Calculated properties

L10 IrMn (P4/mmm) (ε_[001] = +2.25%, uniaxial) was studied in HSE, where its theoretical energy gap equals 0.00 eV. Within GGA-PBEsol, barium lanthanum ruthenium oxide (Ba2LaRuO6) (P-1) (-0.5% (100) biaxial strain) (remark: not the ground state; doubtful: the gap is so narrow that the bands may be crossed or inverted) is found to have a theoretical energy gap of 0.11 eV. Measurements on HfPd2Al (L2_1, Fm-3m) find a band gap of 0 eV (a metal, no gap). Within PBEsol+DMFT, the Hf-Pd-Al compound HfPd2Al (P6_3/mmc) is found to have a theoretical energy gap of 0.00 eV. Within vdW-DF3-opt1, the Pd-Au-Zn compound Pd2AuZn3 (P4/mmm) (+1% (001) biaxial strain) is found to have a theoretical energy gap of 0.00 eV. Within M06-SX, As1 Ba1 Mn2 P1 (I4mm) is found to have a theoretical energy gap of 0.00 eV. Br1 Cl3 Sr4 Te2 (Cm) was studied in DD-r2SCANH, where its theoretical energy gap equals 4.84 eV. magnesium cadmium selenide (MgCd2Se3) (P-3m1) (lattice parameters set to MgCd2S3 values) was studied in HSE, where its theoretical energy gap equals 1.08 eV. Within HSE, yttrium hafnium zirconium antimonide (Y4Hf3ZrSb4) (C2/m) is found to have a theoretical energy gap of 0.00 eV.